| Formula | Symmetry | Theory | Result |
|---|---|---|---|
| La₂Pt₄Ga₃Ge | P4̄m2 | r2SCAN meta-GGA | imaginary dielectric function ε2 (interband only) at 0.5 eV 72; imaginary dielectric function ε2 (interband only) at 0.75 eV 60; imaginary dielectric function ε2 (interband only) at 1 eV 41; imaginary dielectric function ε2 (interband only) at 1.25 eV 31; imaginary dielectric function ε2 (interband only) at 1.5 eV 20; imaginary dielectric function ε2 (interband only) at 2 eV 12 |
| YScPd₄Ga₂ | P6̄m2 | r2SCAN meta-GGA | imaginary dielectric function ε2 (interband only) at 3 eV 11; imaginary dielectric function ε2 (interband only) at 5 eV 8.2 |
| LaY₂Rh₃ | P3̄m1 | r2SCAN meta-GGA | imaginary dielectric function ε2 (interband only) at 0.5 eV 76; imaginary dielectric function ε2 (interband only) at 0.75 eV 45; imaginary dielectric function ε2 (interband only) at 1 eV 32; imaginary dielectric function ε2 (interband only) at 1.25 eV 22; imaginary dielectric function ε2 (interband only) at 1.5 eV 17; imaginary dielectric function ε2 (interband only) at 2 eV 11 |
| La₆NiRu₂Cl₃ | C2/m | r²SCAN+rVV10 | imaginary dielectric function ε2 (interband only) at 3 eV 12; imaginary dielectric function ε2 (interband only) at 5 eV 5.1 |
| Ti₃Zn₄Al₂ | C2/m | r2SCAN meta-GGA | imaginary dielectric function ε2 (interband only) at 3 eV 11; imaginary dielectric function ε2 (interband only) at 5 eV 23 |
| BaMg₂Ag₂ | I4/mmm | r2SCAN meta-GGA | imaginary dielectric function ε2 (interband only) at 3 eV 3.9; imaginary dielectric function ε2 (interband only) at 5 eV 2.5 |
| NiCu₃ | P4/mmm | r2SCAN meta-GGA | imaginary dielectric function ε2 (interband only) at 3 eV 9.4; imaginary dielectric function ε2 (interband only) at 5 eV 5.1 |
| HfRhAl | Pnma | r2SCAN meta-GGA | imaginary dielectric function ε2 (interband only) at 3 eV 17; imaginary dielectric function ε2 (interband only) at 5 eV 9.2 |
| MgRh₆Si₄ | P6̄m2 | r2SCAN meta-GGA | imaginary dielectric function ε2 (interband only) at 0.5 eV 35; imaginary dielectric function ε2 (interband only) at 0.75 eV 28; imaginary dielectric function ε2 (interband only) at 1 eV 25; imaginary dielectric function ε2 (interband only) at 1.25 eV 25; imaginary dielectric function ε2 (interband only) at 1.5 eV 24; imaginary dielectric function ε2 (interband only) at 2 eV 19 |
| orthorhombic calcium ferrate(IV) | - | r²SCAN+U | imaginary dielectric function ε2 (interband only) at 3 eV 8.2; imaginary dielectric function ε2 (interband only) at 5 eV 1.2 |
| Au₂ZnBi | P2₁/m | r2SCAN meta-GGA | imaginary dielectric function ε2 (interband only) at 0.5 eV 95; imaginary dielectric function ε2 (interband only) at 0.75 eV 64; imaginary dielectric function ε2 (interband only) at 1 eV 49; imaginary dielectric function ε2 (interband only) at 1.25 eV 37; imaginary dielectric function ε2 (interband only) at 1.5 eV 29; imaginary dielectric function ε2 (interband only) at 2 eV 24 |
| MgPd₂In₂ | P3̄m1 | r2SCAN meta-GGA | imaginary dielectric function ε2 (interband only) at 3 eV 13; imaginary dielectric function ε2 (interband only) at 5 eV 5.6 |
| Ra₂CaOsO₆ | Fm3̄m | r2SCAN meta-GGA | imaginary dielectric function ε2 (interband only) at 0.5 eV 0.86; imaginary dielectric function ε2 (interband only) at 0.75 eV 0.20; imaginary dielectric function ε2 (interband only) at 1 eV 1.4; imaginary dielectric function ε2 (interband only) at 1.25 eV 5.1; imaginary dielectric function ε2 (interband only) at 1.5 eV 0.56; imaginary dielectric function ε2 (interband only) at 2 eV 0.64 |
| La₂YIr₄Ge₃ | P4̄m2 | r2SCAN meta-GGA | imaginary dielectric function ε2 (interband only) at 3 eV 18; imaginary dielectric function ε2 (interband only) at 5 eV 9.2 |
| Mg₂Pt₃Al₉ | Cmcm | r2SCAN meta-GGA | imaginary dielectric function ε2 (interband only) at 3 eV 21; imaginary dielectric function ε2 (interband only) at 5 eV 6.7 |
| ScNi₉Zn₂ | P4/mmm | r2SCAN meta-GGA | imaginary dielectric function ε2 (interband only) at 0.5 eV 71; imaginary dielectric function ε2 (interband only) at 0.75 eV 66; imaginary dielectric function ε2 (interband only) at 1 eV 52; imaginary dielectric function ε2 (interband only) at 1.25 eV 41; imaginary dielectric function ε2 (interband only) at 1.5 eV 35; imaginary dielectric function ε2 (interband only) at 2 eV 22 |
| TlCu₂Se₂ | I4/mmm | r2SCAN meta-GGA | imaginary dielectric function ε2 (interband only) at 0.5 eV 32; imaginary dielectric function ε2 (interband only) at 0.75 eV 10; imaginary dielectric function ε2 (interband only) at 1 eV 2.6; imaginary dielectric function ε2 (interband only) at 1.25 eV 0.78; imaginary dielectric function ε2 (interband only) at 1.5 eV 0.40; imaginary dielectric function ε2 (interband only) at 2 eV 3.8 |
| BaAg₂GaTe₄ | I4̄2m | r²SCAN+rVV10 | imaginary dielectric function ε2 (interband only) at 3 eV 6.1; imaginary dielectric function ε2 (interband only) at 5 eV 9.9 |
| SrScB₁₂ | P4/mmm | r2SCAN meta-GGA | imaginary dielectric function ε2 (interband only) at 0.5 eV 7.9; imaginary dielectric function ε2 (interband only) at 0.75 eV 1.2; imaginary dielectric function ε2 (interband only) at 1 eV 1.1; imaginary dielectric function ε2 (interband only) at 1.25 eV 6.5; imaginary dielectric function ε2 (interband only) at 1.5 eV 3.8; imaginary dielectric function ε2 (interband only) at 2 eV 5.5 |
| Ti₄Ga₃ | P6/mmm | r2SCAN meta-GGA | imaginary dielectric function ε2 (interband only) at 3 eV 12; imaginary dielectric function ε2 (interband only) at 5 eV 11 |
| SrP₅ | P2₁/m | r2SCAN meta-GGA | imaginary dielectric function ε2 (interband only) at 0.5 eV 1.7; imaginary dielectric function ε2 (interband only) at 0.75 eV 4.1; imaginary dielectric function ε2 (interband only) at 1 eV 3.4; imaginary dielectric function ε2 (interband only) at 1.25 eV 1.8; imaginary dielectric function ε2 (interband only) at 1.5 eV 3.9; imaginary dielectric function ε2 (interband only) at 2 eV 3.5 |
| HfAgSi | P6̄m2 | r2SCAN meta-GGA | imaginary dielectric function ε2 (interband only) at 3 eV 19; imaginary dielectric function ε2 (interband only) at 5 eV 10 |
| NiAsP | P2₁/c | r2SCAN meta-GGA | imaginary dielectric function ε2 (interband only) at 3 eV 25; imaginary dielectric function ε2 (interband only) at 5 eV 8.7 |
| WCo₃ | I4/mmm | r2SCAN meta-GGA | imaginary dielectric function ε2 (interband only) at 3 eV 39; imaginary dielectric function ε2 (interband only) at 5 eV 9.8 |
| YSc2Cu2Ga2 | R-3m | r2SCAN meta-GGA | imaginary dielectric function ε2 (interband only) at 3 eV 11; imaginary dielectric function ε2 (interband only) at 5 eV 7.7 |
| Au₂AgIn | Pmmn | r2SCAN meta-GGA | imaginary dielectric function ε2 (interband only) at 0.5 eV 74; imaginary dielectric function ε2 (interband only) at 0.75 eV 28; imaginary dielectric function ε2 (interband only) at 1 eV 18; imaginary dielectric function ε2 (interband only) at 1.25 eV 15; imaginary dielectric function ε2 (interband only) at 1.5 eV 12; imaginary dielectric function ε2 (interband only) at 2 eV 12 |
| Nb₅GaSi₂ | I4/mcm | r2SCAN meta-GGA | imaginary dielectric function ε2 (interband only) at 3 eV 17; imaginary dielectric function ε2 (interband only) at 5 eV 11 |
| SrMg2GaSi | I4mm | r2SCAN meta-GGA | imaginary dielectric function ε2 (interband only) at 3 eV 13; imaginary dielectric function ε2 (interband only) at 5 eV 5.3 |
| La₂RhIr₃Si₄ | P4̄m2 | r2SCAN meta-GGA | imaginary dielectric function ε2 (interband only) at 3 eV 12; imaginary dielectric function ε2 (interband only) at 5 eV 8.4 |
| ordered ScSe₀.₂S₀.₈ | R3̄m | r2SCAN meta-GGA | imaginary dielectric function ε2 (interband only) at 0.5 eV 69; imaginary dielectric function ε2 (interband only) at 0.75 eV 24; imaginary dielectric function ε2 (interband only) at 1 eV 10; imaginary dielectric function ε2 (interband only) at 1.25 eV 5.8; imaginary dielectric function ε2 (interband only) at 1.5 eV 3.3; imaginary dielectric function ε2 (interband only) at 2 eV 2.5 |
| Nb12PtIn3 | Pmmm | r2SCAN meta-GGA | imaginary dielectric function ε2 (interband only) at 0.5 eV 141; imaginary dielectric function ε2 (interband only) at 0.75 eV 64; imaginary dielectric function ε2 (interband only) at 1 eV 46; imaginary dielectric function ε2 (interband only) at 1.25 eV 41; imaginary dielectric function ε2 (interband only) at 1.5 eV 36; imaginary dielectric function ε2 (interband only) at 2 eV 31 |
| Zr3Ni2PtAl3 | P-62m | r2SCAN meta-GGA | imaginary dielectric function ε2 (interband only) at 3 eV 14; imaginary dielectric function ε2 (interband only) at 5 eV 9.0 |